DFT results

Calculations on an O atom (bonded to 1 In and 2 Ga; 2.93 Å from the defect) at an O vacancy (charge +2; the missing O was bonded to 2 In and 2 Zn; nearest metals Zn at 2.2 Å, Zn at 2.4 Å, In at 2.5 Å, In at 2.7 Å and Ga at 2.9 Å) in amorphous In-Ga-Zn oxide (In:Ga:Zn = 2:1:1) with DFT (r2SCAN) (remark: not checked against measurements; a learned potential made the glass; includes a lasting rearrangement of the glass; without the cell's charged background, about 0.2 eV higher per unit of positive charge; with the core hole its sign may differ) yield an initial-state contribution to the O 1s binding energy shift from the average over O atoms in the defect-free film of -0.36 eV and an O 1s binding energy shift in the initial-state approximation, relative to the same atom without the defect of 0.19 eV.
With DFT (r2SCAN), we obtain for an O atom (bonded to 3 In; 3.14 Å from the defect) at an O vacancy (charge 0; the missing O was bonded to 2 In and 1 Ga; nearest metals In at 1.7 Å, In at 1.8 Å, Ga at 2.4 Å, In at 3.0 Å and Ga at 3.4 Å) in amorphous In-Ga-Zn oxide (In:Ga:Zn = 3:2:1) (remark: not checked against measurements; a learned potential made the glass; with the core hole its sign may differ) an initial-state contribution to the O 1s binding energy shift from the average over O atoms in the defect-free film of -0.06 eV and an O 1s binding energy shift in the initial-state approximation, relative to the same atom without the defect of 0.10 eV.
Calculations on an O atom (bonded to 1 In and 3 Zn; 3.09 Å from the defect) at interstitial H (charge -1; as H on metal; nearest metals Zn at 1.6 Å, Zn at 1.9 Å, In at 2.7 Å, Zn at 2.9 Å and Zn at 2.9 Å) in amorphous ternary oxide containing indium and zinc in a mole ratio of 1 to 3 with DFT (r2SCAN) (remark: not checked against measurements; a learned potential made the glass; usually not the lowest form at this charge; includes a lasting rearrangement of the glass; without the cell's charged background, about 0.2 eV higher per unit of positive charge; with the core hole its sign may differ) yield an initial-state contribution to the O 1s binding energy shift from the average over O atoms in the defect-free film of 0.21 eV and an O 1s binding energy shift in the initial-state approximation, relative to the same atom without the defect of 0.11 eV.
Calculations on an O atom (bonded to 2 In and 1 Ga; 3.36 Å from the defect) at interstitial H (charge -1; as H on metal; nearest metals Zn at 1.5 Å, In at 2.0 Å, In at 3.3 Å, Zn at 3.6 Å and In at 3.7 Å) in a-InGaZnO (In:Ga:Zn = 1:1:2) with DFT (r2SCAN) (remark: not checked against measurements; a learned potential made the glass; usually not the lowest form at this charge; includes a lasting rearrangement of the glass; without the cell's charged background, about 0.2 eV higher per unit of positive charge; with the core hole its sign may differ) yield an initial-state contribution to the O 1s binding energy shift from the average over O atoms in the defect-free film of -0.59 eV and an O 1s binding energy shift in the initial-state approximation, relative to the same atom without the defect of -0.33 eV.
Calculations on an O atom (bonded to 2 In and 1 Ga; 3.76 Å from the defect) at an O vacancy holding one H (charge -1; as H on metal; the missing O was bonded to 2 In and 1 Ga; nearest metals In at 1.9 Å, Ga at 1.9 Å, In at 2.1 Å, Zn at 3.9 Å and Zn at 3.9 Å) in amorphous InGaZnO4 with a low mass density of 5.53 g cm⁻³ with DFT (r2SCAN) (remark: not checked against measurements; a learned potential made the glass; metals trap two of the electrons, and in HSE06 such forms are almost never as stable as charge +1; without the cell's charged background, about 0.2 eV higher per unit of positive charge; with the core hole its sign may differ) yield an initial-state contribution to the O 1s binding energy shift from the average over O atoms in the defect-free film of -0.25 eV and an O 1s binding energy shift in the initial-state approximation, relative to the same atom without the defect of -0.34 eV.
Calculations on an O atom (bonded to 4 In; 3.02 Å from the defect) at an O vacancy holding two H (charge +2; as one H on metal and a hydroxyl; the missing O was bonded to 3 In; nearest metals In at 1.8 Å, In at 2.2 Å, In at 2.3 Å, In at 3.7 Å and In at 3.7 Å) in amorphous ternary oxide containing indium and gallium in a mole ratio of 3 to 1 with DFT (r2SCAN) (remark: not checked against measurements; a learned potential made the glass; without the cell's charged background, about 0.2 eV higher per unit of positive charge; with the core hole its sign may differ) yield an initial-state contribution to the O 1s binding energy shift from the average over O atoms in the defect-free film of 0.36 eV and an O 1s binding energy shift in the initial-state approximation, relative to the same atom without the defect of 0.01 eV.
Calculations on an O atom (bonded to 1 In, 1 Ga and 2 Zn; 2.99 Å from the defect) at an O vacancy holding one H (charge +1; as H on metal; the missing O was bonded to 2 In and 2 Zn; nearest metals Zn at 1.9 Å, In at 2.1 Å, In at 2.9 Å, Zn at 3.1 Å and Ga at 3.1 Å) in a-InGaZnO (In:Ga:Zn = 3:1:2) with DFT (r2SCAN) (remark: not checked against measurements; a learned potential made the glass; without the cell's charged background, about 0.2 eV higher per unit of positive charge; with the core hole its sign may differ) yield an initial-state contribution to the O 1s binding energy shift from the average over O atoms in the defect-free film of 0.65 eV and an O 1s binding energy shift in the initial-state approximation, relative to the same atom without the defect of 0.14 eV.
Calculations on an O atom (bonded to 2 In and 1 Ga; 3.64 Å from the defect) at interstitial H (charge -1; as H on metal; nearest metals Ga at 1.5 Å, Zn at 1.7 Å, Ga at 2.9 Å, Ga at 3.3 Å and Ga at 3.4 Å) in a-InGaZnO (In:Ga:Zn = 1:4:1) with DFT (r2SCAN) (remark: not checked against measurements; a learned potential made the glass; usually not the lowest form at this charge; without the cell's charged background, about 0.2 eV higher per unit of positive charge; with the core hole its sign may differ) yield an initial-state contribution to the O 1s binding energy shift from the average over O atoms in the defect-free film of -0.61 eV and an O 1s binding energy shift in the initial-state approximation, relative to the same atom without the defect of 0.05 eV.
With DFT (r2SCAN), we obtain for an O atom (bonded to 2 In and 1 Ga; 2.52 Å from the defect) at an O vacancy holding one H (charge -1; as H on metal; the missing O was bonded to 2 In and 1 Zn; nearest metals Ga at 1.1 Å, Zn at 1.8 Å, Zn at 2.0 Å, In at 3.3 Å and Zn at 3.4 Å) in a-InGaZnO (In:Ga:Zn = 3:1:1) (remark: not checked against measurements; a learned potential made the glass; it may ionize in a larger cell; metals trap two of the electrons, and in HSE06 such forms are almost never as stable as charge +1; without the cell's charged background, about 0.2 eV higher per unit of positive charge; with the core hole its sign may differ) an initial-state contribution to the O 1s binding energy shift from the average over O atoms in the defect-free film of -0.04 eV and an O 1s binding energy shift in the initial-state approximation, relative to the same atom without the defect of -0.01 eV.
Calculations on an O atom (bonded to 3 In and 1 Zn; 3.37 Å from the defect) at an O vacancy holding one H (charge +1; as H on metal; the missing O was bonded to 3 In and 1 Zn; nearest metals In at 2.0 Å, In at 2.2 Å, Zn at 2.3 Å, In at 2.4 Å and Zn at 3.2 Å) in a-InGaZnO (In:Ga:Zn = 4:1:1) with DFT (r2SCAN) (remark: not checked against measurements; a learned potential made the glass; without the cell's charged background, about 0.2 eV higher per unit of positive charge; with the core hole its sign may differ) yield an initial-state contribution to the O 1s binding energy shift from the average over O atoms in the defect-free film of 0.02 eV and an O 1s binding energy shift in the initial-state approximation, relative to the same atom without the defect of 0.16 eV.
Calculations on an O atom (bonded to 3 Ga; 1.86 Å from the defect) at an O vacancy holding two H (charge +2; as one H on metal and a hydroxyl; the missing O was bonded to 3 Ga; nearest metals Ga at 2.0 Å, Ga at 2.2 Å, Ga at 2.6 Å, Ga at 3.2 Å and Ga at 3.4 Å) in amorphous ternary oxide containing indium and gallium in a mole ratio of 1 to 5 with DFT (r2SCAN) (remark: not checked against measurements; a learned potential made the glass; without the cell's charged background, about 0.2 eV higher per unit of positive charge; with the core hole its sign may differ) yield an initial-state contribution to the O 1s binding energy shift from the average over O atoms in the defect-free film of -0.05 eV and an O 1s binding energy shift in the initial-state approximation, relative to the same atom without the defect of 0.31 eV.
With DFT (r2SCAN), we obtain for an O atom (bonded to 4 Zn; 3.16 Å from the defect) at an O vacancy holding one H (charge -1; as H on metal; the missing O was bonded to 1 Ga and 3 Zn; nearest metals Ga at 1.8 Å, Zn at 1.9 Å, Zn at 2.2 Å, Zn at 2.6 Å and Zn at 3.3 Å) in amorphous In-Ga-Zn oxide (In:Ga:Zn = 1:3:6) (remark: not checked against measurements; a learned potential made the glass; metals trap two of the electrons, and in HSE06 such forms are almost never as stable as charge +1; without the cell's charged background, about 0.2 eV higher per unit of positive charge; with the core hole its sign may differ) an initial-state contribution to the O 1s binding energy shift from the average over O atoms in the defect-free film of -0.07 eV and an O 1s binding energy shift in the initial-state approximation, relative to the same atom without the defect of 0.24 eV.
Calculations on an O atom (bonded to 3 In and 1 Ga; 3.84 Å from the defect) at interstitial H (charge -1; as a hydroxyl; nearest metals Ga at 2.4 Å, Ga at 2.5 Å, In at 2.7 Å, In at 2.7 Å and Ga at 2.7 Å) in amorphous ternary oxide containing indium and gallium in a mole ratio of 1 to 1 with DFT (r2SCAN) (remark: not checked against measurements; a learned potential made the glass; metals trap two of the electrons, and in HSE06 such forms are almost never as stable as charge +1; includes a lasting rearrangement of the glass; without the cell's charged background, about 0.2 eV higher per unit of positive charge; with the core hole its sign may differ) yield an initial-state contribution to the O 1s binding energy shift from the average over O atoms in the defect-free film of 0.06 eV and an O 1s binding energy shift in the initial-state approximation, relative to the same atom without the defect of 0.08 eV.
Calculations on an O atom (bonded to 4 In; 2.75 Å from the defect) at an O vacancy holding two H (charge +2; as one H on metal and a hydroxyl; the missing O was bonded to 4 In; nearest metals In at 2.1 Å, In at 2.2 Å, In at 2.3 Å, In at 2.3 Å and In at 3.4 Å) in a-InGaZnO (In:Ga:Zn = 10:1:1) with DFT (r2SCAN) (remark: not checked against measurements; a learned potential made the glass; without the cell's charged background, about 0.2 eV higher per unit of positive charge; with the core hole its sign may differ) yield an initial-state contribution to the O 1s binding energy shift from the average over O atoms in the defect-free film of 0.34 eV and an O 1s binding energy shift in the initial-state approximation, relative to the same atom without the defect of 0.34 eV.
With DFT (r2SCAN), we obtain for an O atom (bonded to 3 Ga; 2.96 Å from the defect) at an O vacancy (charge +2; the missing O was bonded to 3 Ga; nearest metals Ga at 2.1 Å, Ga at 2.1 Å, Ga at 2.3 Å, Ga at 2.7 Å and Ga at 3.1 Å) in amorphous Ga2O3 (remark: not checked against measurements; a learned potential made the glass; without the cell's charged background, about 0.2 eV higher per unit of positive charge; with the core hole its sign may differ) an initial-state contribution to the O 1s binding energy shift from the average over O atoms in the defect-free film of 0.40 eV and an O 1s binding energy shift in the initial-state approximation, relative to the same atom without the defect of 0.15 eV.
With DFT (r2SCAN), we obtain for an O atom (bonded to 1 In, 1 Ga and 2 Zn; to 1 In and 2 Zn without the defect; 3.22 Å from the defect) at an O vacancy holding two H (charge +2; as one H on metal and a hydroxyl; the missing O was bonded to 3 In and 1 Zn; nearest metals In at 2.0 Å, Zn at 2.1 Å, In at 2.3 Å, In at 2.7 Å and Ga at 3.1 Å) in a-InGaZnO (In:Ga:Zn = 4:2:3) (remark: not checked against measurements; a learned potential made the glass; without the cell's charged background, about 0.2 eV higher per unit of positive charge; with the core hole its sign may differ) an initial-state contribution to the O 1s binding energy shift from the average over O atoms in the defect-free film of 0.36 eV and an O 1s binding energy shift in the initial-state approximation, relative to the same atom without the defect of 0.95 eV.
Calculations on an O atom (bonded to 1 In and 2 Zn; 2.79 Å from the defect) at interstitial H (charge -1; as H on metal; nearest metals In at 1.9 Å, In at 2.0 Å, Zn at 2.5 Å, Ga at 2.7 Å and Zn at 3.1 Å) in a-InGaZnO (In:Ga:Zn = 2:2:1) with DFT (r2SCAN) (remark: not checked against measurements; a learned potential made the glass; usually not the lowest form at this charge; includes a lasting rearrangement of the glass; without the cell's charged background, about 0.2 eV higher per unit of positive charge; with the core hole its sign may differ) yield an initial-state contribution to the O 1s binding energy shift from the average over O atoms in the defect-free film of -0.85 eV and an O 1s binding energy shift in the initial-state approximation, relative to the same atom without the defect of 0.17 eV.
With DFT (r2SCAN), we obtain for an O atom (bonded to 2 In and 1 Zn; to 3 In and 1 Zn without the defect; 2.45 Å from the defect) at interstitial H (charge -1; as H on metal; nearest metals Zn at 1.7 Å, In at 1.7 Å, Zn at 2.5 Å, In at 3.1 Å and In at 3.3 Å) in a-InGaZnO (In:Ga:Zn = 5:1:3) (remark: not checked against measurements; a learned potential made the glass; usually not the lowest form at this charge; without the cell's charged background, about 0.2 eV higher per unit of positive charge; with the core hole its sign may differ) an initial-state contribution to the O 1s binding energy shift from the average over O atoms in the defect-free film of -0.57 eV and an O 1s binding energy shift in the initial-state approximation, relative to the same atom without the defect of -0.62 eV.
With DFT (r2SCAN), we obtain for an O atom (bonded to 1 In and 2 Zn; to 1 In and 3 Zn without the defect; 3.56 Å from the defect) at an O vacancy holding two H (charge 0; as two H on metals; the missing O was bonded to 3 In; nearest metals In at 2.0 Å, In at 2.3 Å, In at 2.8 Å, Zn at 3.5 Å and Zn at 3.6 Å) in amorphous ternary oxide containing indium and zinc in a mole ratio of 1 to 5 (remark: not checked against measurements; a learned potential made the glass; with the core hole its sign may differ) an initial-state contribution to the O 1s binding energy shift from the average over O atoms in the defect-free film of -0.12 eV and an O 1s binding energy shift in the initial-state approximation, relative to the same atom without the defect of -0.06 eV.
With DFT (r2SCAN), we obtain for an O atom (bonded to 1 In and 3 Zn; 3.76 Å from the defect) at interstitial H (charge -1; as H on metal; nearest metals In at 1.8 Å, Zn at 1.9 Å, In at 2.5 Å, In at 2.8 Å and Zn at 2.8 Å) in amorphous ternary oxide containing indium and zinc in a mole ratio of 1 to 1 (remark: not checked against measurements; a learned potential made the glass; usually not the lowest form at this charge; without the cell's charged background, about 0.2 eV higher per unit of positive charge; with the core hole its sign may differ) an initial-state contribution to the O 1s binding energy shift from the average over O atoms in the defect-free film of -0.23 eV and an O 1s binding energy shift in the initial-state approximation, relative to the same atom without the defect of -0.40 eV.
Calculations on an O atom (bonded to 1 In and 3 Zn; 2.53 Å from the defect) (the lower in shift of 2 such) at interstitial H (charge -1; as H on metal; nearest metals In at 1.9 Å, Zn at 1.9 Å, Zn at 2.4 Å, In at 2.5 Å and Ga at 3.2 Å) in a-InGaZnO (In:Ga:Zn = 5:1:6) with DFT (r2SCAN) (remark: not checked against measurements; a learned potential made the glass; usually not the lowest form at this charge; without the cell's charged background, about 0.2 eV higher per unit of positive charge; with the core hole its sign may differ) yield an initial-state contribution to the O 1s binding energy shift from the average over O atoms in the defect-free film of -0.74 eV and an O 1s binding energy shift in the initial-state approximation, relative to the same atom without the defect of -0.07 eV.
With DFT (r2SCAN), we obtain for an O atom (bonded to 2 Ga and 1 Zn; 3.03 Å from the defect) at an O vacancy (charge 0; the missing O was bonded to 1 In, 1 Ga and 1 Zn; nearest metals Zn at 1.7 Å, In at 2.0 Å, Ga at 2.6 Å, Zn at 3.2 Å and Ga at 3.6 Å) in amorphous In-Ga-Zn oxide (In:Ga:Zn = 1:3:2) (remark: not checked against measurements; a learned potential made the glass; with the core hole its sign may differ) an initial-state contribution to the O 1s binding energy shift from the average over O atoms in the defect-free film of 0.09 eV and an O 1s binding energy shift in the initial-state approximation, relative to the same atom without the defect of 0.18 eV.
Calculations on an O atom (bonded to 1 Ga and 3 Zn; 3.63 Å from the defect) at interstitial H (charge +1; as a hydroxyl; nearest metals Zn at 2.5 Å, Zn at 2.5 Å, Zn at 2.6 Å, Zn at 2.7 Å and Ga at 3.2 Å) in a-InGaZnO (In:Ga:Zn = 1:1:4) with DFT (r2SCAN) (remark: not checked against measurements; a learned potential made the glass; without the cell's charged background, about 0.2 eV higher per unit of positive charge; with the core hole its sign may differ) yield an initial-state contribution to the O 1s binding energy shift from the average over O atoms in the defect-free film of 0.54 eV and an O 1s binding energy shift in the initial-state approximation, relative to the same atom without the defect of 0.12 eV.
Calculations on the model's only O atom bonded to two Hf in the amorphous HfO2 in a stack of amorphous HfO2 on amorphous InGaZn4O7 with PBEsol on HSE06 geometries (remark: atoms' shifts narrowly missed their lab check; one small model of the interface; includes this model's interface dipole) yield an O 1s ΔBE (initial state) vs. the a-InGaZn4O7 interior average of -1.49 eV.